DFT results

PBE0-D3(BJ) run on gas-phase reaction CdI2 → CdI + I finished: Cd-I distance to the leaving ligand in the reactant = 2.579 Å, total Wiberg-Mayer bond order to the leaving ligand = 0.57, relaxed force constant of the bond that breaks = 164 N/m, Bader charge on the leaving ligand in the reactant = -0.39 e, electronic dissociation energy to unrelaxed fragments = 312 kJ/mol
r2SCAN meta-GGA run on HfZrO4 in Pc, Mn on Hf's site, net spin 3 μB at charge 0 and 4 μB at charge -1 (remark: such energies were too low in their lab check) finished: vertical emission energy if radiative (electron capture at charge 0) = 1.43 eV, vertical photoionization energy (electron release from charge -1) = 4.05 eV
r2SCAN+rVV10 run on anatase TiO2 supercell of 16 formula units with 2 Ti replaced by Y and 1 O vacancy, lowest arrangement found, stress-free, space group P1 (remark: not checked against measurements; the anatase cell is probably only metastable) finished: mean bond length of Y = 2.207 Å, shortest bond of Y = 2.102 Å, effective coordination number of Y = 5.7, largest displacement of Y from its ideal site = 0.08 Å, mean bond length of Ti = 1.934 Å, shortest bond of Ti = 1.814 Å
rev-vdW-DF2 run on reaction Ta((CH3)3CN)(N(CH3)2)3* → Ta((CH3)3CN)(CH3NCH2)(N(CH3)2)2* + H* on N-terminated ε-TaN(10-11) finished: C-H distance in the transition state (breaking bond) = 1.43 Å, magnitude of the transition state's imaginary frequency (rigid slab) = 986 cm-1, net Bader charge on the adsorbate in the transition state = -0.42 e, zero-point correction to the forward barrier = -0.18 eV
RPBE-D3//r2SCAN+rVV10 run on atomic O adsorbed on α-cristobalite SiO2(101) with 4.9 Cl per nm², coverage 0.61 per nm² (remark: not checked against measurements; at best metastable, as a reacted form is lower in r2SCAN+rVV10; a bond of the surface opens) finished: adsorption energy (negative if bound) = -0.89 eV, adsorption energy (against half a free O2 molecule) = 2.01 eV
r2SCAN+rVV10 run on Gd-substituted wurtzite GaN (50% cation-site substitution), stress-free, one quasi-random Ga24Gd24N48 cell finished: mean Born effective charge of Ga (perpendicular to c) = 2.74 e, mean Born effective charge of Ga (along c) = 2.81 e, mean Born effective charge of Gd (perpendicular to c) = 3.20 e, mean Born effective charge of Gd (along c) = 3.53 e, mean Born effective charge of N (perpendicular to c) = -2.97 e, mean Born effective charge of N (along c) = -3.17 e
ωB97M-V//ωB97X-D3(BJ) run on Sb(NH2) → Sb + NH2 (gas phase) (remark: not checked against measurements; a ground state's spin is unsure) finished: bond dissociation energy at 0 K = 2.39 eV
HSE06 hybrid DFT run on magnesia, B_Mg-B_Mg associate, in its lowest form at each charge (remark: not checked against measurements) finished: relaxation volume (charge -1, Fermi level at the valence band top) = 10.9 Å³, relaxation volume (charge -1, Fermi level at the conduction band bottom) = 0.5 Å³
r2SCAN meta-GGA run on amorphous In-Ga-Zn oxide (In:Ga:Zn = 2:3:1), O atom (bonded to 2 Ga and 1 Zn; 1.96 Å from the defect) at an O vacancy holding one H (charge +1; as H on metal; the missing O was bonded to 1 In, 2 Ga and 1 Zn; nearest metals Ga at 2.0 Å, Ga at 2.2 Å, Zn at 2.2 Å, In at 2.6 Å and Ga at 2.9 Å) (remark: such values missed their lab check; a learned potential made the glass; includes a lasting rearrangement of the glass; the sign means little, as η is near 1) finished: quadrupole coupling C_Q of ¹⁷O = 4.90 MHz, field-gradient asymmetry η = 0.95
HSE06 hybrid DFT run on amorphous-Al2O3/β-Ga2O3(-201) stack, O atom (bonded to 3 Ga at 1.78 to 1.94 Å; 2.9 Å from the defect's centre; 1.3 Å into the β-Ga2O3 from the interface) at an O vacancy with added F (charge +1; 1.1 Å into the β-Ga2O3 from the interface) in a stack (remark: one small model of the interface; the glass has partly ordered) finished: intrinsic-atomic-orbital (IAO) charge of O (ground state) = -0.76 e
ωB97M-V/SMD//B3LYP-D4 run on aqueous-phase reaction of F⁻ with the aluminum silicate model cluster Si(OH)3–OAl(OH)2(H2O) that breaks the Si–O bond, 3 further explicit waters, etchant at 1 mol/L, associative path (remark: this method missed its lab check; the metal has fewer neighbors than in many solids, so may react far more easily than its film; the metal may hold too few waters; forms with a further bridge, which can be much lower, were left out) finished: gas-phase electronic part of the Gibbs energy barrier at 25 °C = 48.3 kJ/mol, continuum solvation part of the Gibbs energy barrier at 25 °C = 22.5 kJ/mol, zero-point part of the Gibbs energy barrier at 25 °C = -4.8 kJ/mol, thermal enthalpy part of the Gibbs energy barrier at 25 °C = 1.2 kJ/mol, entropic (-TΔS) part of the Gibbs energy barrier at 25 °C = -3.3 kJ/mol
TASK run on W replacing Ga near the interface of an amorphous Al2O3 layer on amorphous InGa3Zn2O8, 0.6 Å into the amorphous InGa3Zn2O8 from interface 1 (remark: one site in one model; shallow levels aren't counted; includes a wider rearrangement of the stack) finished: stable charge with the Fermi level at the VBM of amorphous InGa3Zn2O8 = 3 e, stable charge with the Fermi level at the CBM of amorphous InGa3Zn2O8 = 1 e
r2SCAN meta-GGA run on cubic zirconium mononitride in Fm-3m, point defect W_i (remark: not checked against measurements) finished: solution energy (against bulk W) = 10.73 eV
r2SCAN meta-GGA run on zinc(II) oxide, Sn_Zn-Li_Zn associate, charge +1 (remark: such values missed their lab check) finished: initial-state O 1s binding-energy shift from the perfect crystal (one atom 1.4 Å from the defect's centre) = 0.57 eV, initial-state O 1s binding-energy shift from the perfect crystal (one atom 1.5 Å from the defect's centre) = 0.24 eV, initial-state O 1s binding-energy shift from the perfect crystal (mean over 2 atoms 2.8 Å from the defect's centre) = 0.97 eV, initial-state O 1s binding-energy shift from the perfect crystal (mean over 2 atoms 3.0 Å from the defect's centre) = -0.39 eV, initial-state O 1s binding-energy shift from the perfect crystal (one atom 3.4 Å from the defect's centre) = 0.99 eV, initial-state O 1s binding-energy shift from the perfect crystal (one atom 5.0 Å from the defect's centre) = 0.57 eV
RPBE//rev-vdW-DF2 run on adsorbed SiO on Ru(10-15) (remark: the same calculation in rev-vdW-DF2 missed its lab check) finished: adsorption energy (negative if bound) = -3.49 eV, formation energy (against H2O(g), SiH4(g) and H2(g)) = -2.14 eV
r2SCAN molecular dynamics run on cubic ordered Si0.5Ge0.5 in F-43m, Si knock-on, bonded to 4 Ge, 144-atom cell at 0 K, kicked about 3° off [100], 53° from pointing at a bonded neighbour, on a line that passes 1.8 Å from the Ge atom 4.2 Å ahead, one trajectory after a recoil of 18.8 eV finished: potential energy over the perfect crystal's (at 416.15 fs) = 12.92 eV, potential energy over the perfect crystal's (at 622.75 fs) = 11.47 eV
optB88-vdW//rev-vdW-DF2 run on Mo(NH)Br* decomposition to MoNBr* + H* over Mo/N-terminated β-Mo2N(001) (remark: the same calculation in rev-vdW-DF2 missed its lab check) finished: activation barrier from the adsorbed reactant = 1.08 eV
DFT-LDA run on Ba-doped m-ZrO2 (P21/c), 6.25 cat% Ba, with 3.12% compensating O vacancies, clamped to the polar phase's (111) plane at 0% biaxial strain, in its own lowest orientation, one quasi-random Zr30Ba2O62 cell (remark: not checked against measurements; the monoclinic phase is strongly distorted) finished: shortest edge of the pseudocubic cell = 4.906 Å, middle edge of the pseudocubic cell = 5.068 Å, longest edge of the pseudocubic cell = 5.271 Å
HSE06 hybrid DFT run on bixbyite indium(III) oxide in Ia-3, point defect Ca_In, charge 0, spin 1/2, on the In site with 6 O at a mean 2.18 Å, about C1 symmetry, nucleus: In with 5 O at 2.08 to 2.21 Å, 2.53 Å from the atom with the most spin (remark: a lower, rearranged state exists; the isotropic part lacks core polarization) finished: principal ¹¹⁵In hyperfine value (smallest in size) = -225 MHz, principal ¹¹⁵In hyperfine value (middle in size) = -228 MHz, principal ¹¹⁵In hyperfine value (largest in size) = -235 MHz
DFT-LDA run on Pca21-phase Hf0.5Zr0.5O2 doped with 6.25% La and 6.25% Ga (cation-site basis) and containing 3.12% compensating O vacancies (O-site basis), stress-free, one quasi-random Hf14Zr14La2Ga2O62 cell, uniform polarization reversal with the polar and spacer layers swapping roles (remark: not checked against measurements) finished: switching barrier = 22.7 meV per formula unit, energy of the reversed state relative to the start, with the dopants left in place = 11.9 meV per formula unit, spontaneous polarization (half the charge switched along c) = 44.9 μC/cm²
HSE06-D3(BJ)//r2SCAN+rVV10 run on non-crystalline Si3N4 with 4.3 surface NH2 and 4.3 surface NH per square nanometer, reaction NH2* + HexSH → C6H13S* + NH3 (HexSH = hexanethiol), 1.16 nm² cell (remark: not checked against measurements; its edge-sharing tetrahedra may be unusually reactive; one patch of a glass that a learned potential made; the gaseous product is hardly bound there; the slab has a lower form) finished: reaction energy (from the separated reactants to the adsorbed products) = -0.29 eV
HSE06 hybrid DFT run on oxygen vacancy with incorporated hydrogen near the interface between amorphous HfO2 and the amorphous SiO2 beneath it, 1.2 Å into the amorphous HfO2 from interface 1 (remark: one site in one model) finished: net spin moment (charge state 0) = 1 μB, length of the H atom's shortest bond, to Hf (charge state 0) = 1.935 Å, intrinsic atomic orbital (IAO) charge of the H atom (charge state 0) = -0.31 e, largest Hirshfeld spin of one atom, on Hf (charge state 0) = 0.36 μB
RPBE on r2SCAN geometries run on trigonal tantalum hemicarbide in P-3m1, point defect Ni_C (remark: not checked against measurements) finished: solution energy (against bulk Ni and diamond) = 5.25 eV
LAK on r2SCAN geometries run on amorphous mixed oxide of indium, gallium and zinc in the atomic proportions 4:1:1, O atom (bonded to 3 In; 2.41 Å from the defect) at interstitial H (charge +1; as a hydroxyl; nearest metals In at 2.3 Å, In at 2.6 Å, Zn at 2.6 Å, In at 2.6 Å and In at 2.8 Å) (remark: such values missed their lab check; a learned potential made the glass) finished: quadrupole coupling C_Q of ¹⁷O = 4.85 MHz